Simulation summary

Within DFT (LDA), cubic BaTiO$_{3}$ (Pm-3m, No. 221) (lattice parameters set to PbTiO$_{3}$ values) (remark: doubtful) is found to have a direction-averaged hole mass m$_{h}$ (harmonic mean) of 1.049 m_0.
rhombohedral InAlMgO$_{4}$ (R3m, No. 160) (strained +1.5% in shear between [11-20] and [0001]) was studied in DFT-PBE (remark: doubtful), where its direction-averaged hole mass m$_{h}$ (harmonic mean) equals 2.466 m_0.
Ruddlesden–Popper Ba$_{3}$Sn$_{2}$O$_{7}$ was studied in DFT-PBEsol (remark: doubtful), where its direction-averaged hole mass m$_{h}$ (harmonic mean) equals 2.091 m_0.
tetragonal NaCuO (P4/mmm, No. 123) was studied in DFT-PBE (remark: doubtful), where its direction-averaged hole mass m$_{h}$ (harmonic mean) equals 1.952 m_0.
Within revPBE, orthorhombic CuInPI (I2$_{1}$2$_{1}$2$_{1}$, No. 24) (strained +1.5% in shear between [010] and [001]) (remark: doubtful: the differences between the cells may be largely numerical noise or rounding) is found to have a direction-averaged hole mass m$_{h}$ (harmonic mean) of 0.227 m_0.
monoclinic ZrPtS$_{4}$ (P2/m, No. 10) (-1.5% strain applied along the [010] axis) was studied in DFT (LDA) (remark: doubtful), where its direction-averaged hole mass m$_{h}$ (harmonic mean) equals 0.513 m_0.
monoclinic TaNbO$_{5}$ (Pm, No. 6) (-1.5% strain applied along the [001] axis) was studied in vdW-DF-cx (remark: doubtful), where its direction-averaged hole mass m$_{h}$ (harmonic mean) equals 1.937 m_0.
monoclinic ordered Sn$_{0.2}$Ge$_{0.1}$Si$_{0.7}$ (Cm, No. 8) (+2% (010) biaxial strain) was studied in DFT-PBE (remark: doubtful: the gap is so narrow that the bands may be inverted), where its direction-averaged hole mass m$_{h}$ (harmonic mean) equals 0.138 m_0.